Simulation summary

With PBEsol ΔSCF on r2SCAN+rVV10 geometries, we obtain for a surface W atom (bonded to 10 W, and to Cl of the adsorbate; level with the adsorbate-free surface's top heavy atom; one of 9 alike) beside reacted WOCl4 (split into ClOW (on W) and 3 × Cl (on W)) on adsorbate-free W (110) facet (coverage 0.88 per nm²) (remark: its lab check passed, but had no case like this; other products may be lower) an EB(W 4f7/2) (EF = 0, calibrated to one experimental line) of 31.23 eV and a ΔBE(W 4f7/2) vs. the substrate peak of -0.16 eV.
With PBEsol ΔSCF on r2SCAN geometries, we obtain for an added W atom (bonded to 5 O at 1.88 to 2.53 Å and 1 W at 2.69 Å; 2.4 Å into the amorphous Al2O3 from the electrode's outer plane) at W on Al's site (2.4 Å into the amorphous Al2O3 from the electrode's outer plane) in a stack of metal-insulator-metal stack (amorphous Al2O3, W(110) electrodes, O excess of 6.2 atoms/nm²) (remark: atoms' shifts narrowly missed their lab check; one small model of the interface; the stack has a lower, rebuilt form; includes a wider rearrangement of the stack; a final state screened by an electron from the metal, up to 1 eV under the poorly screened one) a W 4f7/2 core-electron binding energy (CEBE) from the Fermi level, with one-line calibration to experiment of 32.49 eV, a W 4f XPS peak shift on the binding-energy scale, measured from the mean position inside the defect-free electrode of 1.34 eV, an initial-state component of the W 4f binding-energy shift, referenced to the average peak position inside the electrode in the defect-free structure of 1.55 eV and a final-state contribution to the W 4f core-level shift relative to the mean line inside the electrode without the defect of -0.21 eV.